DFT results

| Compound | Case | Functional | Result |
|---|---|---|---|
| Hf<sub>0.5</sub>Zr<sub>0.5</sub>O<sub>2</sub> in the monoclinic P21/c structure with 1.56% O-site vacancies, uncompensated | stress-free, Hf<sub>16</sub>Zr<sub>16</sub>O<sub>63</sub> SQS supercell, one configuration | r2SCAN+rVV10 | CN_eff(Hf) 6.7; mean bond length at Hf sites 2.129 Å; CN_eff(Zr) 6.5; mean bond length at Zr sites 2.137 Å; CN_eff(O) 3.4; mean bond length at O sites 2.133 Å |
| polar orthorhombic Hf<sub>0.5</sub>Zr<sub>0.5</sub>O<sub>2</sub> (space group Pca2₁) | (011) film, +3% biaxial strain, one Hf<sub>16</sub>Zr<sub>16</sub>O<sub>64</sub> SQS | r2SCAN+rVV10 | CN_eff(Hf) 6.5; mean bond length at Hf sites 2.143 Å; CN_eff(Zr) 6.5; mean bond length at Zr sites 2.154 Å; CN_eff(O) 3.3; mean bond length at O sites 2.149 Å |
| antipolar o-HfO<sub>2</sub> (Pbca) | film constrained in plane to the (111) net of the polar phase, biaxially strained by +2%, in its own energetically favored orientation | r2SCAN+rVV10 | CN_eff(Hf) 6.8; mean bond length at Hf sites 2.149 Å; CN_eff(O) 3.5; mean bond length at O sites 2.148 Å |
| tetragonal Hf<sub>0.25</sub>Zr<sub>0.75</sub>O<sub>2</sub> (P42/nmc) whose O sites are 3.12% vacant, uncompensated | stress-free, Zr<sub>24</sub>Hf<sub>8</sub>O<sub>62</sub> SQS supercell, one configuration | r2SCAN+rVV10 | CN_eff(Hf) 6.5; mean bond length at Hf sites 2.135 Å; CN_eff(Zr) 6.5; mean bond length at Zr sites 2.157 Å; CN_eff(O) 3.3; mean bond length at O sites 2.150 Å |